Computed values

[DFT (PBE)] B4 ZnO, F dopant on an O site (F_O), sublattice concentration 1/18: substitution energy E_sub = -0.1 eV
[DFT (PBE)] ScGaN2 in R-3m, (10-10) surface, 4.5 Å film: E_vac − E_F = 3.0 eV
[DFT (PBEsol)] Mg2Cd2HgTe5 in R3m, Sb substituting for Cd (site 1 of 2), 16.7% Sb (remark: doubtful: the moment doesn't fit the electron count, so bands are partly filled on this k-mesh): calculated widest band gap in the vicinity of the Fermi level = 0.502 eV, calculated energy gap between occupied and unoccupied states = 0.000 eV
[DFT (PBE)] TiAl2, thin (001)-oriented layer, thickness of about 12 Å, with substitution of the outermost Al by Pt: E_vac − E_F = 3.9 eV
[DFT (PBEsol)] tetragonal YAgTe2(100) surface in P-42_1m, No. 113, 17.3 Å thick film: ionization potential (IP) = 5.2 eV
[DFT (PBE)] zinc blende AlP(110) surface in F-43m, No. 216, 17.4 Å thick film: CBM depth below vacuum = 4.5 eV
[DFT (PBEsol)] monoclinic SrZrNi4P4 in C2/m, No. 12, neutral O interstitial (O_i), 30-atom supercell, referenced to the pure elements: energy of formation = -0.8 eV
[DFT (PBE)] cubic Sc3TiN4 in Pm-3m, No. 221: highest Γ-point phonon frequency of the simulation cell = 554.3 cm⁻¹
[rev-vdW-DF2] monoclinic NbSnS2Se2 in Cm, No. 8: N(E) within ~0.2 eV of E_F = 0.393 states/eV per atom
[SevenNet-l3i5 (machine-learned potential)] hexagonal MgZnO2 in P-6m2, No. 187, F dopant on an O site (F_O) (next to 3 Mg and 2 Zn), sublattice concentration 1/16: substitution energy E_sub = 0.1 eV
[MS2] orthorhombic MnSeO3(100) surface in Pnma, No. 62, 12.0 Å thick film (remark: not the ground state): ionization potential (IP) = 5.6 eV
[SevenNet-l3i5 (machine-learned potential)] monoclinic VWSi4 in C2/m, No. 12: Hill-averaged shear modulus G_H = 90.59 GPa, Young's modulus (Voigt–Reuss–Hill average) = 237.1 GPa